Simulation summary

Task: estimate the r²SCAN+rVV10 result for the reaction MoO2(acac)2 → MoO(acac)2* + O* (MoO2(acac)2 = bis(acetylacetonato)dioxomolybdenum) on pristine Ru(0001) (1.57 nm² supercell) (remark: not checked against measurements; other bonds change too).
Answer: energy change of reaction from isolated reactants to adsorbed products -4.02 eV

Q: What does r²SCAN+rVV10 give for tetrakis(dimethylamido)hafnium adsorbed on a full inhibitor layer of aniline (bound by aniline → C6H6N* + H*; 2.7 per nm²) on amorphous Al2O3 with no terminating surface groups (1.11 nm² supercell) (remark: not checked against measurements; one patch of a glass that a learned potential made)?
A: The molecular adsorption energy (negative if bound) is -1.21 eV.

Task: estimate the transition-state theory on rev-vdW-DF2//r²SCAN+rVV10 result for the reaction N-H* + MoO2Cl2 → N-MoOCl2(OH)* on 2×1 reconstruction of Si(100) with one NH2 and one H coadsorbed on each dimer and NH2 at the same end of every dimer in a row (at a gas pressure of 10 Pa, in a 1.18 nm² simulation cell) (remark: this method missed its lab check on sticking probabilities; a spin crossing wasn't calculated; other bonds change too; the saddle may be that of another motion).
Answer: lg(k/s⁻¹) for the reaction starting from the adsorbed state, 250 °C 8.0

Q: What does HSE06-D3(BJ)//r²SCAN+rVV10 give for H2 adsorbed on a full inhibitor layer of butanoic acid (bound by nPrCOOH + OH* → C4H7O2* + H2O; 3.4 per nm²) on a-SiO2 with a surface OH coverage of 4.1 per nm² (1.45 nm² supercell) (remark: r2SCAN+rVV10 missed its lab check on layers' densities and losses; one patch of a glass that a learned potential made; the slab has a lower form)?
A: The molecular adsorption energy (negative if bound) is -0.12 eV.

Task: estimate the transition-state theory on r²SCAN+rVV10 result for the reaction MoO2Cl2 → MoO2Cl* + Cl* at a full inhibitor layer of pyridine (bound by pyridine → C5H4N* + ½ H2; 5.2 per nm²), less one molecule per cell, on bare TaN(100), cubic phase, distorted (at a gas pressure of 10 Pa, in a 1.54 nm² simulation cell) (remark: not checked against measurements; a lower path may exist; from a constrained structure, not a true saddle; the ideal slab's distortion is peculiar to this cell; the top may be a constrained point on the way into the layer; with estimated vibrations).
Answer: activation energy for reaction out of the adsorbed state from the Arrhenius equation at 400 °C 2.65 eV, log10 of the prefactor of the reaction from the adsorbed state in s⁻¹ at 400 °C 15.5, lg(k/s⁻¹) for the reaction starting from the adsorbed state, 400 °C -4.3, log10(k_−1/s⁻¹) for the reverse step at 400 °C -2.4 and log10 of forward reaction events per site per second at 400 °C, disregarding the reverse reaction -4.3

Task: estimate the r²SCAN+rVV10 result for the reaction MoF6 → MoF5* + F* at a full inhibitor layer of butylphosphonic acid (bound by BuPO3H2 → PC4H10O3* + ½ H2; 5.4 per nm²) on bare W(110) (1.48 nm² cell) (remark: not checked against measurements; the inhibitors move aside, over an unknown barrier).
Answer: energy change of reaction from isolated reactants to adsorbed products -1.22 eV

Q: What does rev-vdW-DF2//r²SCAN+rVV10 give for the reaction O-H* + Ru(EtCp)2 → O-Ru(EtCp)* + EtCpH (Ru(EtCp)2 = bis(ethylcyclopentadienyl)ruthenium) at a full inhibitor layer of butanethiol (bound by BuSH + OH* → C4H9S* + H2O; 3.8 per nm²), less one molecule per cell, on amorphous RuO2 film on Ru(0001) bearing 3.8 OH/nm² (model of the native oxide on Ru) (1.57 nm² supercell) (remark: not checked against measurements; a spectator ligand has slipped on or left its metal; an unconfirmed saddle; its electronic state is in doubt; one patch of a glass that a learned potential made; the reference layer relaxed to a lower form)?
A: The saddle-point energy relative to the isolated reactants is 2.86 eV, the reaction barrier from the adsorbed state is 3.68 eV and the ΔE‡ shift of the TS level by the inhibitor (inhibited − uninhibited, best site on each) is 2.40 eV.

Q: What does optB88-vdW//r²SCAN+rVV10 give for the reaction C6H13S* + H2 → HexSH + H* at a full inhibitor layer of hexanethiol (bound by HexSH → C6H13S* + ½ H2; 5.6 per nm²) on clean (100)-oriented TiN surface (1.78 nm² supercell) (remark: r2SCAN+rVV10 missed its lab check on layers' densities and losses; a higher saddle may lie on the way)?
A: The saddle-point energy relative to the isolated reactants is 1.14 eV and the largest barrier from a minimum on the path itself is 0.70 eV.

Task: estimate the HSE06-D3(BJ)//r²SCAN+rVV10 result for the reaction F* + Hf(MeCp)2Me(OMe) → OMe* + Hf(MeCp)2MeF (Hf(MeCp)2Me(OMe) = methoxo(methyl)bis(methylcyclopentadienyl)hafnium) on amorphous HfO2 with 6.7 F per nm² (1.19 nm² cell) (remark: not checked against measurements; one patch of a glass that a learned potential made; the slab has a lower form).
Answer: energy change of reaction from isolated reactants to adsorbed products -1.53 eV, overall energy change of reaction from isolated reactants to isolated products -0.23 eV and gaseous product desorption energy 1.30 eV

Q: What does rev-vdW-DF2//r²SCAN+rVV10 give for the reaction Hf(NEtMe)4 → C12H31HfN4* + H* (by C-H scission, on the surface's metal atoms; Hf(NEtMe)4 = tetrakis(ethylmethylamido)hafnium) on Mo(110) with a (2×1) array of threefold-coordinated O adatoms at a coverage of 0.5 ML (1.12 nm² supercell) (remark: r2SCAN+rVV10 missed its lab check on barriers; crowded by its periodic images; other bonds change too)?
A: The reaction barrier from the adsorbed state is 0.36 eV and the saddle-point energy relative to the isolated reactants is -1.97 eV.

Q: What does r²SCAN+rVV10 give for the reaction Ru(Et-chd)* + H2 → Ru(H2)* + Et-chd (with the co-reactant's H-H bond parted) on amorphous Ta2O5 with 4.7 OH per nm², carrying the product of Ru(PhEt)(Et-chd) → RuC8H12* + C8H10* (and then C8H10 leaves to the gas) (1.27 nm² supercell) (remark: not checked against measurements; one patch of a glass that a learned potential made; the precursor's own reaction is doubtful; the slab has a lower form)?
A: The overall energy change of reaction from isolated reactants to isolated products is 0.97 eV.

Q: What does transition-state theory on rev-vdW-DF2//r²SCAN+rVV10 give for the reaction N-H* + Ru(tmm)(CO)3 → N-Ru(CO)3(tmm·H)* (Ru(tmm)(CO)3 = tricarbonyl(trimethylenemethane)ruthenium) on (0001) face of beta-Si3N4 carrying 6.0 silicon-hydrogen bonds and 6.0 NH groups per square nanometre (at a gas pressure of 10 Pa, in a 1.50 nm² simulation cell) (remark: this method missed its lab check on sticking probabilities; with estimated vibrations)?
A: The log10 of the net rate per site in s⁻¹ at 150 °C, ignoring competing reactions is -31.0, the log10 of the net rate per site in s⁻¹ at 250 °C, ignoring competing reactions is -25.4, the log10 of the net rate per site in s⁻¹ at 350 °C, ignoring competing reactions is -21.6 and the log10 of the net rate per site in s⁻¹ at 450 °C, ignoring competing reactions is -18.8.

Q: What does transition-state theory on optB88-vdW//r²SCAN+rVV10 give for the reaction Ru(EtCp)2 → C14H17Ru* + H* (by C-H scission; Ru(EtCp)2 = bis(ethylcyclopentadienyl)ruthenium) at a full inhibitor layer of acetic acid (bound by AcOH → C2H3O2* + ½ H2; 6.8 per nm²), less one molecule per cell, on pristine Co(0001) (at a gas pressure of 10 Pa, in a 1.47 nm² simulation cell) (remark: not checked against measurements; with estimated vibrations)?
A: The activation energy for reaction out of the adsorbed state from the Arrhenius equation at 250 °C is 1.14 eV and the lg(k/s⁻¹) for the reaction starting from the adsorbed state, 250 °C is 2.1.

Q: What does transition-state theory on rev-vdW-DF2//r²SCAN+rVV10 give for the reaction Mn(iPr-amd)2 → Mn(iPr-amd)* + iPr-amd* (Mn(iPr-amd)2 = bis(N,N'-diisopropylacetamidinato)manganese) on bare Cu(111) (1.48 nm² cell, gas at 10 Pa) (remark: this method missed its lab check on sticking probabilities; crowded by its periodic images; from a constrained structure, not a true saddle; the adsorbed molecule has a nearly broken bond; the product can fall back, so it assumes a further step that takes 1 s; with estimated vibrations)?
A: The log10 of the net rate per site in s⁻¹ at 150 °C, ignoring competing reactions is 3.3, the log10 of the net rate per site in s⁻¹ at 250 °C, ignoring competing reactions is 2.0, the log10 of the net rate per site in s⁻¹ at 350 °C, ignoring competing reactions is -1.0 and the log10 of the net rate per site in s⁻¹ at 450 °C, ignoring competing reactions is -3.1.

Q: What does r²SCAN+rVV10 give for the reaction Ru(tmm)(CO)3 → Ru(tmm)(CO)2* + CO (Ru(tmm)(CO)3 = tricarbonyl(trimethylenemethane)ruthenium) at a full inhibitor layer of (dimethylamino)trimethylsilane (bound by SiMe3(NMe2) + H* → SiC3H9* + C2H7N; 2.8 per nm²), less one molecule per cell, on wurtzite CoO(0001) with 5.7 bridging OH per nm² (a model of cobalt's native oxide) (1.40 nm² cell)?
A: The net Bader charge of the reacting O atom at the TS is -1.21 e, the net Bader charge of the reacting Ru atom at the TS is 0.88 e and the net Bader charge of the reacting C atom at the TS is 1.13 e.

Task: estimate the transition-state theory on rev-vdW-DF2//r²SCAN+rVV10 result for the reaction O-[C3H9Si]* + Hf(NMe2)4 → O-Hf(NMe2)3* + [C3H9Si]NMe2 (Hf(NMe2)4 = tetrakis(dimethylamido)hafnium) at a full inhibitor layer of (dimethylamino)trimethylsilane (bound by SiMe3(NMe2) + H* → SiC3H9* + C2H7N; 2.5 per nm²), less one molecule per cell, on amorphous Si2N2O with 1.7 NH2, 3.4 OH and 3.4 NH per nm² (1.18 nm² cell, gas at 10 Pa) (remark: not checked against measurements; from a constrained structure, not a true saddle; its edge-sharing tetrahedra may be unusually reactive; one patch of a glass that a learned potential made; the slab has a lower form; with estimated vibrations).
Answer: log10 of the net rate per site in s⁻¹ at 150 °C, ignoring competing reactions -30.3, log10 of the net rate per site in s⁻¹ at 250 °C, ignoring competing reactions -25.8 and log10 of the net rate per site in s⁻¹ at 350 °C, ignoring competing reactions -22.8